Relaxed structures from a DFT study of Ge on Al's site at the Sb core of the 90° Shockley partial in AlSb (F-43m)

They can include metastable forms and reference structures, such as a clean host or a free molecule. Learned potentials proposed many of the starting structures, and made any amorphous part.

The defect in the dipole's cell (Al287GeSb288, charge +1), relaxed in r2SCAN:
576
Lattice="21.3824 -21.4636 0.0156 23.9224 21.4636 -0.0279 0 0 17.4789" pbc="T T T"
Sb 22.251 -18.338 0.012
Al 24.752 -17.435 0.015
Sb 24.637 -14.759 0.01
Sb 17.078 -14.735 0.013
Al 19.61 -13.843 0.014
Sb 11.96 -11.171 0.022
Sb 19.566 -11.164 0.011
Sb 27.089 -11.159 0.003
Al 22.095 -10.278 0.008
Sb 22.126 -7.599 0.009
Sb 29.613 -7.626 0.002
Al 32.124 -6.775 0.023
Al 9.372 -6.668 0.018
Al 17.096 -6.688 0.002
Al 24.649 -6.703 0.006
Sb 32.17 -4.095 0.024
Sb 9.278 -3.99 0.02
Sb 24.777 -4.022 0.006
Al 4.176 -3.121 0.014
Al 19.792 -3.125 0.002
Al 27.302 -3.119 0
Sb 20.166 -0.464 -0.001
Al 1.232 0.454 0.025
Sb 23.027 3.127 0
Sb 38.603 3.107 0.023
Sb 15.636 3.261 -0.006
Al 25.56 4.041 0
Al 18.127 4.08 0.004
Al 41.134 4.053 -0.007
Sb 33.335 6.642 0.026
Sb 18.202 6.736 0.008
Sb 25.686 6.715 0.002
Al 20.702 7.615 0.002
Al 28.22 7.604 0.008
Al 35.876 7.585 0.004
Sb 13.213 10.248 -0.013
Sb 20.726 10.283 0.006
Sb 28.265 10.283 0.002
Al 15.717 11.112 0.029
Al 23.229 11.186 -0.003
Al 30.798 11.176 0.015
Sb 23.189 13.863 -0.007
Sb 30.773 13.86 -0.002
Al 18.182 14.666 -0.01
Al 25.7 14.76 -0.009
Sb 25.582 17.436 -0.019
Al 20.55 18.312 -0.019
Sb 3.781 -0.455 0.092
Al 8.66 0.429 0.065
Al 33.289 3.935 0.106
Sb 15.691 13.776 0.075
Al 34.693 -3.337 0.194
Al 15.098 0.672 0.319
Sb 35.239 -0.723 0.732
Al 12.733 0.66 1.403
Sb 37.891 -0.662 1.939
Sb 13.324 -3.89 2.021
Al 13.264 -6.594 2.118
Sb 31.338 -0.508 2.136
Al 26.467 0.468 2.115
Sb 11.941 3.169 2.058
Al 7.07 4.074 2.141
Al 9.477 7.627 2.121
Sb 18.494 -18.317 2.196
Al 21.011 -17.416 2.198
Sb 20.877 -14.744 2.195
Sb 28.367 -14.728 2.171
Al 15.763 -13.878 2.199
Al 23.392 -13.855 2.193
Sb 15.753 -11.178 2.19
Sb 23.345 -11.18 2.189
Sb 30.828 -11.183 2.168
Al 33.347 -10.368 2.184
Al 18.296 -10.274 2.198
Al 25.854 -10.28 2.191
Al 10.696 -10.229 2.212
Sb 33.333 -7.717 2.19
Sb 18.334 -7.586 2.203
Sb 25.879 -7.607 2.189
Sb 10.71 -7.517 2.2
Al 20.878 -6.701 2.196
Al 28.39 -6.729 2.185
Sb 5.493 -3.997 2.207
Sb 21.011 -4.02 2.201
Sb 28.488 -4.049 2.184
Al 38.262 -3.307 2.188
Al 30.996 -3.186 2.209
Al 15.971 -3.066 2.162
Al 23.553 -3.112 2.187
Al 8.021 -3.043 2.244
Sb 23.91 -0.445 2.17
Al 19.044 0.445 2.22
Al 42.793 0.48 2.152
Sb 4.609 3.114 2.183
Sb 19.297 3.119 2.19
Sb 26.834 3.131 2.173
Al 37.194 3.913 2.201
Al 21.804 4.028 2.19
Al 29.407 4.006 2.188
Al 14.386 4.148 2.151
Sb 37.139 6.625 2.182
Sb 21.926 6.703 2.188
Sb 29.504 6.692 2.185
Sb 14.452 6.79 2.186
Al 16.964 7.605 2.194
Al 24.437 7.615 2.188
Al 32.061 7.558 2.228
Sb 16.974 10.262 2.21
Sb 24.482 10.293 2.185
Sb 32.095 10.267 2.196
Al 19.469 11.158 2.191
Al 27.003 11.194 2.186
Sb 19.429 13.828 2.19
Sb 26.979 13.875 2.18
Al 21.921 14.739 2.179
Al 29.505 14.784 2.185
Sb 21.8 17.414 2.168
Al 24.291 18.329 2.164
Sb 23.927 21 2.169
Al 35.823 -6.861 2.297
Sb 16.55 -0.447 2.257
Al 5.104 0.458 2.252
Sb 34.548 3.037 2.323
Sb 35.79 -4.196 2.427
Sb 7.704 -0.371 2.414
Al 33.775 0.473 2.651
Sb 12.771 -0.405 3.936
Al 38.914 0.469 4.246
Sb 14.509 -7.515 4.34
Al 12.166 -3.001 4.265
Sb 27.592 -0.456 4.334
Sb 41.491 -0.46 4.275
Al 30.095 0.461 4.268
Sb 15.553 3.112 4.314
Al 41.116 4.04 4.344
Al 10.74 4.115 4.267
Sb 10.722 6.772 4.295
Al 20.548 18.334 4.345
Sb 22.259 -18.333 4.382
Al 24.761 -17.433 4.384
Sb 24.632 -14.763 4.378
Sb 17.074 -14.748 4.377
Al 19.606 -13.854 4.378
Al 27.132 -13.869 4.371
Sb 11.962 -11.18 4.388
Sb 19.569 -11.176 4.376
Sb 27.077 -11.202 4.371
Al 22.096 -10.286 4.374
Al 29.58 -10.333 4.358
Al 14.491 -10.223 4.366
Sb 29.571 -7.678 4.369
Sb 22.131 -7.608 4.373
Al 32.09 -6.902 4.376
Al 17.074 -6.654 4.385
Al 24.65 -6.704 4.372
Al 9.454 -6.542 4.39
Sb 32.088 -4.264 4.367
Sb 39.483 -4.101 4.404
Sb 17.171 -3.966 4.395
Sb 24.776 -4.028 4.368
Sb 9.483 -3.811 4.394
Al 4.147 -3.134 4.381
Al 19.761 -3.104 4.383
Al 27.295 -3.129 4.365
Sb 3.776 -0.464 4.375
Al 15.272 0.426 4.414
Al 1.253 0.463 4.354
Al 22.712 0.458 4.394
Sb 23.043 3.126 4.371
Sb 30.665 3.093 4.393
Sb 38.57 3.124 4.363
Sb 8.244 3.253 4.358
Al 18.054 4.007 4.366
Al 25.577 4.037 4.362
Sb 33.326 6.64 4.44
Sb 18.169 6.682 4.376
Sb 25.703 6.718 4.366
Al 13.215 7.638 4.367
Al 20.673 7.583 4.37
Al 28.238 7.618 4.367
Al 35.874 7.574 4.375
Sb 13.207 10.288 4.374
Sb 20.711 10.256 4.37
Sb 28.292 10.307 4.365
Al 15.724 11.108 4.399
Al 23.214 11.17 4.37
Al 30.829 11.222 4.373
Sb 15.708 13.762 4.442
Sb 23.177 13.847 4.364
Sb 30.84 13.927 4.362
Al 18.183 14.691 4.384
Al 25.686 14.747 4.361
Sb 25.562 17.421 4.351
Sb 20.156 -0.444 4.455
Al 33.286 3.936 4.508
Al 34.503 -3.305 4.609
Al 8.821 0.663 4.697
Sb 34.012 -0.681 5.133
Al 11.184 0.65 5.785
Sb 31.358 -0.671 6.317
Sb 11.913 3.164 6.435
Sb 30.831 -11.186 6.543
Sb 15.774 -11.145 6.546
Al 13.26 -6.594 6.546
Sb 13.315 -3.887 6.539
Al 30.953 -3.303 6.538
Sb 37.9 -0.509 6.472
Al 26.463 0.483 6.545
Al 42.779 0.467 6.467
Al 14.406 4.035 6.511
Al 21.792 4.016 6.55
Sb 14.436 6.704 6.533
Al 9.483 7.617 6.496
Al 24.436 7.602 6.55
Sb 26.967 13.856 6.544
Al 21.921 14.745 6.547
Al 29.492 14.755 6.542
Sb 21.803 17.425 6.533
Al 24.296 18.338 6.535
Sb 23.953 21.015 6.508
Sb 18.468 -18.329 6.559
Al 20.992 -17.429 6.565
Sb 20.866 -14.755 6.566
Sb 28.365 -14.721 6.572
Al 23.383 -13.866 6.564
Al 15.805 -13.831 6.561
Sb 23.335 -11.19 6.563
Al 18.314 -10.264 6.558
Al 25.844 -10.294 6.554
Al 33.339 -10.336 6.575
Al 10.697 -10.231 6.572
Sb 33.331 -7.684 6.585
Sb 18.351 -7.585 6.553
Sb 25.861 -7.624 6.559
Sb 10.709 -7.521 6.57
Al 35.835 -6.852 6.638
Al 28.373 -6.763 6.556
Al 20.892 -6.701 6.558
Sb 28.442 -4.097 6.557
Sb 5.467 -4.032 6.557
Sb 21.026 -4.026 6.553
Al 38.221 -3.191 6.565
Al 7.982 -3.067 6.559
Al 23.568 -3.117 6.556
Al 15.928 -3.034 6.602
Sb 23.941 -0.453 6.568
Al 4.889 0.449 6.603
Al 18.832 0.452 6.623
Sb 4.603 3.125 6.558
Sb 19.271 3.11 6.555
Sb 26.82 3.144 6.556
Al 29.379 4.034 6.553
Al 37.28 4.03 6.579
Al 7.074 4.082 6.57
Sb 21.92 6.695 6.554
Sb 29.494 6.714 6.56
Sb 37.197 6.712 6.555
Al 16.94 7.578 6.56
Al 32.042 7.6 6.594
Sb 16.963 10.243 6.582
Sb 24.478 10.28 6.552
Sb 32.087 10.295 6.566
Al 19.466 11.134 6.556
Al 27 11.177 6.55
Sb 19.439 13.8 6.553
Sb 35.806 -4.197 6.717
Sb 7.377 -0.448 6.657
Sb 34.744 3.092 6.693
Sb 16.222 -0.363 6.771
Al 35.473 0.508 7.014
Sb 11.149 -0.434 8.299
Al 11.796 -3.031 8.626
Al 30.368 0.458 8.624
Al 39.157 0.456 8.597
Al 10.751 4.099 8.633
Sb 24.637 -14.758 8.749
Sb 17.076 -14.738 8.749
Al 27.126 -13.821 8.743
Sb 19.567 -11.165 8.75
Sb 27.091 -11.157 8.742
Al 14.502 -10.254 8.735
Al 22.095 -10.277 8.748
Al 29.603 -10.289 8.727
Sb 14.542 -7.563 8.708
Sb 22.128 -7.598 8.749
Sb 29.62 -7.62 8.741
Al 17.098 -6.687 8.741
Al 24.652 -6.701 8.746
Sb 39.477 -4.131 8.72
Sb 17.228 -4.011 8.736
Sb 24.784 -4.02 8.745
Al 19.793 -3.123 8.742
Al 27.31 -3.115 8.738
Sb 20.169 -0.463 8.738
Sb 27.776 -0.454 8.668
Sb 41.655 -0.467 8.687
Al 22.694 0.462 8.725
Sb 8.307 3.118 8.724
Sb 23.028 3.127 8.739
Sb 30.699 3.116 8.712
Sb 38.592 3.095 8.747
Sb 15.636 3.261 8.733
Al 25.562 4.041 8.738
Al 41.118 4.048 8.728
Al 18.127 4.081 8.742
Sb 18.202 6.737 8.745
Sb 25.688 6.715 8.741
Sb 10.714 6.753 8.678
Al 13.22 7.596 8.716
Al 20.702 7.617 8.741
Al 28.222 7.603 8.746
Al 35.873 7.591 8.737
Sb 13.213 10.249 8.726
Sb 20.725 10.285 8.745
Sb 28.266 10.283 8.742
Al 23.228 11.188 8.736
Sb 23.187 13.864 8.733
Sb 30.773 13.859 8.738
Al 18.183 14.669 8.73
Al 25.699 14.76 8.731
Sb 25.58 17.437 8.722
Al 20.548 18.315 8.721
Sb 22.25 -18.338 8.751
Al 24.751 -17.435 8.754
Al 19.608 -13.844 8.752
Sb 11.961 -11.166 8.761
Al 32.13 -6.761 8.762
Al 9.373 -6.668 8.758
Sb 32.191 -4.081 8.761
Sb 9.278 -3.99 8.76
Al 4.174 -3.122 8.754
Sb 3.777 -0.456 8.833
Al 8.659 0.43 8.805
Al 1.225 0.454 8.767
Al 33.299 3.958 8.815
Sb 33.33 6.658 8.771
Al 15.716 11.115 8.767
Al 30.799 11.174 8.755
Sb 15.691 13.777 8.811
Al 34.707 -3.28 8.951
Al 15.098 0.672 9.058
Sb 35.246 -0.668 9.467
Al 12.733 0.66 10.143
Sb 37.89 -0.667 10.658
Sb 13.324 -3.89 10.76
Al 26.474 0.467 10.849
Sb 11.941 3.169 10.798
Sb 18.493 -18.317 10.93
Al 21.01 -17.416 10.936
Sb 20.877 -14.744 10.933
Sb 28.367 -14.727 10.91
Al 15.764 -13.876 10.934
Al 23.392 -13.854 10.932
Sb 15.754 -11.177 10.928
Sb 23.347 -11.179 10.929
Sb 30.828 -11.182 10.907
Al 33.346 -10.366 10.923
Al 18.297 -10.273 10.936
Al 25.855 -10.278 10.93
Sb 33.335 -7.715 10.928
Sb 18.335 -7.586 10.942
Sb 25.882 -7.605 10.928
Sb 10.71 -7.517 10.94
Al 20.878 -6.7 10.935
Al 28.393 -6.725 10.922
Al 13.264 -6.594 10.857
Sb 5.493 -3.997 10.947
Sb 21.012 -4.019 10.94
Sb 28.494 -4.046 10.923
Al 38.261 -3.309 10.924
Al 31.004 -3.182 10.94
Al 15.97 -3.066 10.901
Al 23.555 -3.111 10.925
Sb 31.358 -0.504 10.89
Sb 23.915 -0.444 10.909
Al 42.785 0.48 10.897
Sb 4.609 3.114 10.921
Sb 19.297 3.12 10.929
Sb 26.834 3.131 10.912
Al 37.194 3.919 10.922
Al 21.804 4.029 10.928
Al 29.408 4.004 10.916
Al 7.07 4.075 10.88
Al 14.386 4.147 10.89
Sb 37.14 6.63 10.914
Sb 21.926 6.704 10.926
Sb 29.505 6.69 10.925
Sb 14.452 6.789 10.925
Al 9.477 7.628 10.86
Al 16.964 7.603 10.932
Al 24.437 7.616 10.926
Sb 16.974 10.26 10.946
Sb 24.482 10.294 10.924
Sb 32.095 10.269 10.943
Al 19.469 11.159 10.931
Al 27.003 11.195 10.925
Sb 19.428 13.83 10.93
Sb 26.979 13.876 10.919
Al 21.921 14.741 10.92
Al 29.505 14.784 10.925
Sb 21.797 17.416 10.908
Al 24.288 18.329 10.906
Sb 23.922 21.001 10.916
Al 10.697 -10.229 10.951
Al 35.828 -6.867 11.037
Al 8.02 -3.043 10.983
Sb 16.55 -0.447 10.996
Al 19.044 0.446 10.958
Al 5.102 0.458 10.992
Al 32.06 7.561 10.967
Sb 34.546 3.057 11.05
Sb 35.797 -4.209 11.159
Sb 7.703 -0.371 11.153
Al 33.805 0.49 11.38
Sb 12.773 -0.405 12.675
Al 38.89 0.483 12.937
Al 12.166 -3.002 13.005
Sb 41.472 -0.459 13.028
Al 30.092 0.462 13.007
Al 10.74 4.115 13.007
Sb 10.722 6.771 13.033
Sb 22.259 -18.333 13.12
Al 24.761 -17.432 13.123
Sb 24.633 -14.761 13.117
Sb 17.074 -14.747 13.113
Al 19.608 -13.853 13.116
Al 27.133 -13.867 13.11
Sb 11.962 -11.182 13.128
Sb 19.569 -11.176 13.114
Sb 27.079 -11.199 13.11
Al 22.096 -10.286 13.113
Al 29.583 -10.33 13.097
Al 14.491 -10.225 13.104
Sb 29.575 -7.673 13.107
Sb 22.131 -7.608 13.112
Sb 14.508 -7.517 13.079
Al 32.094 -6.897 13.114
Al 17.073 -6.655 13.124
Al 24.65 -6.704 13.11
Al 9.454 -6.542 13.13
Sb 32.09 -4.253 13.107
Sb 39.481 -4.099 13.142
Sb 17.17 -3.967 13.134
Sb 24.775 -4.028 13.106
Sb 9.483 -3.811 13.133
Al 4.147 -3.133 13.12
Al 19.76 -3.104 13.121
Al 27.294 -3.129 13.102
Sb 3.776 -0.463 13.115
Sb 27.59 -0.456 13.075
Al 1.253 0.464 13.095
Al 22.709 0.458 13.13
Sb 15.554 3.111 13.053
Sb 23.042 3.126 13.109
Sb 30.654 3.093 13.133
Sb 38.575 3.134 13.085
Sb 8.245 3.254 13.097
Al 18.054 4.007 13.106
Al 25.576 4.038 13.099
Al 41.127 4.042 13.079
Sb 18.169 6.682 13.116
Sb 25.702 6.718 13.104
Al 13.215 7.636 13.105
Al 20.673 7.582 13.11
Al 28.236 7.618 13.104
Al 35.878 7.572 13.109
Sb 13.207 10.286 13.112
Sb 20.711 10.255 13.109
Sb 28.291 10.307 13.105
Al 15.727 11.097 13.139
Al 23.214 11.17 13.109
Al 30.828 11.224 13.115
Sb 23.177 13.847 13.104
Sb 30.84 13.929 13.103
Al 18.183 14.688 13.126
Al 25.686 14.747 13.101
Sb 25.562 17.421 13.09
Al 20.547 18.335 13.087
Sb 20.154 -0.444 13.193
Al 15.273 0.425 13.153
Al 33.269 3.927 13.222
Sb 33.33 6.636 13.189
Sb 15.713 13.748 13.178
Al 34.52 -3.326 13.343
Al 8.823 0.663 13.435
Sb 33.977 -0.686 13.89
Al 11.185 0.65 14.523
Sb 31.332 -0.666 15.078
Sb 37.925 -0.491 15.21
Al 42.778 0.47 15.206
Sb 11.913 3.164 15.174
Al 9.484 7.616 15.235
Sb 23.952 21.015 15.25
Sb 18.471 -18.327 15.298
Al 20.996 -17.428 15.304
Sb 20.867 -14.753 15.305
Sb 28.365 -14.721 15.311
Al 23.384 -13.865 15.304
Al 15.808 -13.836 15.3
Sb 23.335 -11.19 15.302
Sb 30.83 -11.188 15.281
Sb 15.771 -11.149 15.285
Al 18.313 -10.266 15.298
Al 25.844 -10.295 15.293
Al 33.339 -10.341 15.313
Al 10.697 -10.234 15.312
Sb 33.328 -7.688 15.324
Sb 18.349 -7.587 15.292
Sb 25.86 -7.625 15.297
Sb 10.709 -7.523 15.31
Al 28.372 -6.765 15.294
Al 20.89 -6.702 15.296
Al 13.26 -6.596 15.285
Sb 28.436 -4.098 15.296
Sb 5.468 -4.031 15.295
Sb 21.023 -4.027 15.292
Sb 13.314 -3.889 15.278
Al 30.946 -3.306 15.279
Al 38.215 -3.209 15.308
Al 7.982 -3.066 15.299
Al 23.565 -3.118 15.294
Al 15.927 -3.035 15.342
Sb 23.932 -0.454 15.305
Al 4.892 0.449 15.341
Al 26.451 0.485 15.28
Sb 4.604 3.125 15.297
Sb 19.27 3.11 15.295
Sb 26.816 3.146 15.295
Al 14.406 4.034 15.251
Al 21.792 4.015 15.289
Al 29.373 4.039 15.293
Al 37.328 4.027 15.318
Al 7.074 4.082 15.31
Sb 14.437 6.703 15.272
Sb 21.919 6.694 15.293
Sb 29.49 6.716 15.299
Sb 37.194 6.708 15.296
Al 16.941 7.575 15.301
Al 24.434 7.601 15.289
Al 32.038 7.596 15.337
Sb 16.965 10.239 15.324
Sb 24.478 10.28 15.291
Sb 32.087 10.293 15.307
Al 19.466 11.131 15.296
Al 26.999 11.177 15.29
Sb 19.44 13.799 15.294
Sb 26.968 13.856 15.283
Al 21.922 14.744 15.287
Al 29.492 14.757 15.282
Sb 21.804 17.425 15.272
Al 24.297 18.338 15.274
Al 35.838 -6.878 15.373
Sb 35.809 -4.22 15.449
Sb 7.379 -0.447 15.395
Al 18.831 0.452 15.362
Sb 34.773 3.109 15.437
Sb 16.221 -0.364 15.511
Ge 35.469 0.478 15.763
Sb 11.15 -0.433 17.037
Sb 14.541 -7.566 17.448
Al 11.796 -3.03 17.365
Sb 27.752 -0.456 17.403
Sb 41.651 -0.468 17.421
Al 30.332 0.465 17.379
Al 39.156 0.474 17.367
Al 10.751 4.098 17.372
Sb 10.714 6.752 17.417
Al 27.126 -13.823 17.483
Al 14.501 -10.257 17.476
Al 29.601 -10.295 17.466
Sb 39.478 -4.13 17.463
Sb 17.226 -4.013 17.476
Al 22.69 0.462 17.465
Sb 8.307 3.118 17.463
Sb 30.688 3.117 17.453
Al 13.22 7.595 17.456
